DFT results

* CsAg2Br3 (Cmcm): r²SCAN+rVV10 distance to the next valence band 0.02 eV
* Co2Ni (P-3m1): r2SCAN meta-GGA formation energy 0.0 eV/atom